{"compound": "dissociative electron attachment to gas-phase SiClBr₃ yielding Cl⁻ and SiBr₃", "method": "PBE0-D3(BJ)//ωB97X-D3(BJ)", "remark": "not checked against measurements", "thermochemical threshold energy at 0 K [eV]": 0.86}
{"compound": "Al₂O₃ on In₀.₅Ga₀.₅As(001) with cation termination", "system": "O atom (bonded to 4 Al at 1.80 to 2.08 Å; 4.2 Å from the defect's centre; 4.2 Å into the amorphous Al2O3 from the interface) at an O vacancy (charge +2; 3.3 Å into the amorphous Al2O3 from the interface) in a stack", "method": "r2SCAN ΔSCF on HSE06 geometries", "remark": "atoms' shifts narrowly missed their lab check; one small model of the interface; the alloy is an ordered stand-in", "core-level O 1s binding-energy shift (relative to the same atom without the defect) [eV]": 1.51}
{"compound": "monoclinic indium gallium zinc oxide", "space_group": "P2/m, monoclinic", "system": "manganese-for-gallium substitution, Ga and Zn ordered in rows, charge +2, spin 1, about Cs symmetry, nucleus: Mn with 5 O at 1.67 to 2.09 Å, part of the defect and with the most spin", "method": "PBEsol on HSE06 geometries", "net spin on the atom (in its Voronoi cell) [electrons]": 1.709}
{"compound": "OH-terminated amorphous SiO₂ (4.1 OH nm⁻²)", "system": "bis(ethylbenzene)molybdenum adsorbed on a full inhibitor layer of trimethoxy(propyl)silane (bound by Si(nPr)(OMe)3 + H* → SiC5H13O2* + CH4O; 2.8 per nm²), lateral cell area: 1.45 nm²", "method": "r2SCAN+rVV10", "remark": "one patch of a glass that a learned potential made; the slab has a lower form", "shortest distance from the molecule's H to an inhibitor's H [Å]": 2.22, "height of the precursor's Mo above the undisturbed layer's top heavy atom [Å]": 2.8, "net Bader charge of the adsorbed molecule [e]": 0.01}
{"compound": "gas-phase dissociative ionization e⁻ + SnMe4 → SnMe3 + CH3⁺ + 2 e⁻", "method": "B2GP-PLYP-D3(BJ)//ωB97X-D3(BJ)", "remark": "not checked against measurements", "thermochemical threshold energy at 0 K [eV]": 12.70}
{"compound": "gas-phase dissociative ionization e⁻ + BHEt2 → BHEt + C2H5⁺ + 2 e⁻", "method": "CCSD(T)//ωB97X-D3(BJ)", "remark": "not checked against measurements", "thermochemical threshold energy at 0 K [eV]": 12.37}
{"compound": "Cu", "space_group": "Fm-3m", "system": "off-center O on Cu's site", "method": "RPBE + defect scattering theory", "residual resistivity in the dilute limit [μΩ cm per at.%]": 7.72}
{"compound": "β-Si₃N₄(0001) surface with 6.0 OH/nm² and 6.0 NH/nm²", "system": "ordered monolayer of the silanetriol C8H20O3Si (O-H* + R-Si(OH)3 → O-Si(OH)2R* + H2O, R = octyl)", "method": "r2SCAN+rVV10 on rev-vdW-DF2 geometries", "remark": "not checked against measurements; the silanes aren't cross-linked; a small difference, which magnifies errors", "reaction energy per added molecule (on going from 2.00 to 4.00 per nm², negative if favourable) [eV]": -0.8}
{"compound": "a stack of α-In2Se3 (fourfold side down), α-In2Se3 (fourfold side up) and α-In2Se3 (fourfold side down) (bottom to top) in AbBcA CaBbC AbBcA stacking", "system": "sites lettered from the bottom, anions in capitals", "method": "DFT (LDA)", "remark": "not checked against measurements", "valence band maximum relative to the vacuum above [eV]": -6.416, "conduction band minimum relative to the vacuum above [eV]": -6.070}
{"compound": "monoclinic hafnium(IV) oxide", "space_group": "P2₁/c, monoclinic", "system": "carbon-for-oxygen substitution, on O bonded to 3 Hf at 2.08 Å on average, magnetization 0 μB per cell at charge +2 and 1 μB per cell at charge +1, not the lowest-energy form at charge +2", "method": "DFT-HSE06", "remark": "one charge is never the lowest (negative U); the spin is unsure", "transition level above valence band (+2/+1) [eV]": 2.76, "transition level below conduction band (+2/+1) [eV]": 2.96}
{"compound": "8-formula-unit perovskite SrTiO₃ cell containing 1 Al and 1 Ta in place of Ti atoms", "system": "lowest-energy ordering sampled, stress-free Pm structure", "method": "DD-PBE0 on r2SCAN+rVV10 geometries", "remark": "not checked against measurements", "computed band gap [eV]": 3.48}
{"compound": "HfO₂:Sn (Pca2₁, Sn on 6.25% of cation sites)", "system": "mechanically free, single Hf₃₀Sn₂O₆₄ SQS, monodomain, long axis as 1, polarization as 3, sign of P taken from the fluorite reference", "method": "DFT-PBEsol", "remark": "not checked against measurements", "elastic constant C44 [GPa]": 91, "elastic constant C55 [GPa]": 86, "elastic constant C66 [GPa]": 130}
{"compound": "TiHNCl adsorbed on N/Ti-terminated TiN(100)", "method": "rev-vdW-DF2", "net Bader charge on the adsorbate [e]": -0.76, "work function change on adsorption (one adsorbate per 1.07 nm²) [eV]": 0.77, "highest harmonic wavenumber of the adsorbate [cm-1]": 1311}
{"compound": "Cu with native oxide, represented by Cu₂O(100) bearing 5.6 bridging OH/nm², compared to a-SiO₂ bearing 4.1 OH/nm²", "system": "initial uptake of tricarbonyl(trimethylenemethane)ruthenium after the inhibitor butanethiol (100 Pa; a layer with a one-molecule gap in each cell wherever it stays), precursor pressure at the surface 10 Pa", "method": "transition-state theory on HSE06-D3(BJ)//r2SCAN+rVV10 (no better than guessing on published processes)", "remark": "r2SCAN+rVV10 missed its lab check on sticking probabilities; first steps on ideal surfaces, not a film's selectivity; one patch of a glass that a learned potential made; the reference surface relaxed to a lower form; the slab has a lower form; this approach missed its lab check on selectivity; uptake on oxidised Cu may be too low", "log10 of the uptake rate on oxidised Cu over that on SiO2 (150 °C)": -42.3}
{"compound": "slab of GaN with SiO₂-covered polar faces", "system": "Si atom (bonded to 3 O at 1.55 to 1.64 Å and 1 N at 1.78 Å; 1.1 Å into the amorphous SiO2 from the interface at the N face (000-1) of GaN) in a stack", "method": "PBEsol ΔSCF on HSE06 geometries", "remark": "atoms' shifts narrowly missed their lab check; one small model of the interface; the frozen core made Si's shifts 12% too large in test molecules", "core-level Si 2p binding-energy shift (relative to the mean line inside the amorphous SiO2) [eV]": -0.76, "initial-state part of the Si 2p shift (relative to the mean line inside the amorphous SiO2) [eV]": -0.20, "final-state (screening) part of the Si 2p shift (relative to the mean line inside the amorphous SiO2) [eV]": -0.56}
{"compound": "amorphous indium gallium zinc oxide with an atomic ratio of In:Ga:Zn = 2:1:2", "system": "Zn atom (bonded to 4 O; 2.28 Å from the defect) at interstitial H (charge -1; as a hydroxyl; nearest metals Zn at 2.3 Å, Ga at 2.5 Å, Ga at 2.5 Å, Zn at 2.6 Å and Zn at 2.8 Å)", "method": "HSE06 on r2SCAN geometries", "remark": "such values missed their lab check; a learned potential made the glass; metals trap two of the electrons, and in HSE06 such forms are almost never as stable as charge +1", "quadrupole coupling C_Q of ⁶⁷Zn [MHz]": 21.2}